Cu segregant at the Σ3 (112)[1-10] STGB in bcc Mo, 0.73 nm² per solute atom by RPBE (remark: only its sign in r2SCAN was checked against measurements) → ΔW_sep per solute atom (Rice-Wang), as-cleaved solute site, negative for embrittlement -0.78 eV
Si→Al substitution (Si in place of Al) at the Σ3 (111)[1-10] symmetric tilt GB in CsCl-structure RuAl, 0.62 nm² per solute atom by r²SCAN (remark: not checked against measurements; the fracture surfaces are metastable) → free-surface minus interface segregation energy per solute atom (Rice-Wang, negative = embrittling), with the most stable site on either fracture surface -0.42 eV, areal change in separation energy caused by the solute, for the most favorable site on either fracture surface -0.11 J m-2, energy to transfer the solute from a substitutional site in bulk RuAl to its most stable site on either fracture surface -0.35 eV
Mn segregant at the coincidence interface between Cu(111) and β-Si3N4(0001), 0.50 nm² of interface per solute atom, surface cell ratio 9:1, relative rotation 0°, residual Si3N4 strain -0.3% / -0.3% by PBEsol (remark: the same calculation in r2SCAN missed its lab check; an idealized interface, with no sites tried inside the Si3N4; the conductor would break within itself first; the fracture surfaces are metastable; includes a transfer of charge that parted faces wouldn't have) → Rice-Wang change in work of separation per solute atom, solute on the Si3N4 fracture surface (negative if embrittling) -0.40 eV
substitutional Ta on Al sites at the (101)[010] symmetric tilt grain boundary of θ-phase CuAl2, 0.92 nm² per solute atom by r²SCAN (remark: not checked against measurements; a lower structure of the clean boundary exists) → free-surface minus interface segregation energy per solute atom (Rice-Wang, negative = embrittling), with the most stable site on either fracture surface 0.31 eV, areal change in separation energy caused by the solute, for the most favorable site on either fracture surface 0.05 J m-2, energy to transfer the solute from a substitutional site in bulk CuAl2 to its most stable site on either fracture surface 0.17 eV
oxygen at the coincidence-lattice interface of molybdenum (110) with the nitrogen-terminated (111) face of TiN, 0.98 nm² of interface per solute atom, surface cell ratio 14:13, relative rotation 0.8°, residual TiN strain 0.2% / -2.7% by RPBE (remark: the same calculation in r2SCAN missed its lab check; an idealized interface, with no sites tried inside the TiN; the fracture surfaces are metastable) → free-surface minus interface segregation energy per solute atom (Rice-Wang, negative = embrittling), with the solute on the Mo fracture surface -2.59 eV
fcc Al Σ7 (321)[-111] symmetrical tilt boundary containing Ga, 1.19 nm² per solute atom by RPBE (remark: only its sign in r2SCAN was checked against measurements) → free-surface minus interface segregation energy per solute atom (Rice-Wang, negative = embrittling), with the most stable site on either fracture surface -0.34 eV
H dopant in an interstitial position at the Σ5 [001](310) symmetric tilt grain boundary in NiAl of CsCl type, 0.78 nm² per solute atom by RPBE (remark: not checked against measurements) → free-surface minus interface segregation energy per solute atom (Rice-Wang, negative = embrittling), with the most stable site on either fracture surface -0.69 eV
Cl substituting for Co at the coincidence interface of Si-terminated CoSi2(111) with β-Si3N4(0001), one solute atom per 0.49 nm², matched at 4:1 surface cells, rotated by 0°, Si3N4 strained by -1.2% and -1.2% by RPBE (remark: the same calculation in r2SCAN missed its lab check; an idealized interface, with no sites tried inside the Si3N4; the fracture surfaces are metastable; includes a transfer of charge that parted faces wouldn't have) → Rice-Wang change in work of separation per solute atom, solute on the Si3N4 fracture surface (negative if embrittling) -2.13 eV
Pd at the Cu(111)/TaN(0001) coincidence interface with Ta-terminated WC-type TaN, 0.66 nm² of interface per solute atom, surface cell ratio 4:3, relative rotation 30°, residual TaN strain -0.6% / -0.6% by r²SCAN (remark: this method missed its lab check; an idealized interface, with no sites tried inside the TaN; the host has moments that may be an artifact; the conductor would break within itself first) → Rice-Wang change in work of separation per solute atom, solute on the TaN fracture surface (negative if embrittling) -0.55 eV, ΔW_sep (solute on the TaN fracture surface) -0.13 J m-2
Ti at the Σ3 symmetric tilt boundary with (111) boundary plane and [1-10] tilt axis in fcc Cu, 0.66 nm² per solute atom by RPBE (remark: only its sign in r2SCAN was checked against measurements) → free-surface minus interface segregation energy per solute atom (Rice-Wang, negative = embrittling), with the most stable site on either fracture surface -0.04 eV
Mg on the Si site at the Σ11 (113)[1-10] symmetric tilt grain boundary in fluorite CoSi2, 0.94 nm² per solute atom by PBEsol (remark: not checked against measurements; the fracture surfaces are metastable) → free-surface minus interface segregation energy per solute atom (Rice-Wang, negative = embrittling), with the most stable site on either fracture surface -1.61 eV
zinc at the (10-13)[1-210] symmetric tilt grain boundary in hcp ruthenium, 0.67 nm² per solute atom by r²SCAN (remark: only its sign was checked against measurements; the host has moments that may be an artifact) → free-surface minus interface segregation energy per solute atom (Rice-Wang, negative = embrittling), with the most stable site on either fracture surface -1.03 eV, areal change in separation energy caused by the solute, for the most favorable site on either fracture surface -0.25 J m-2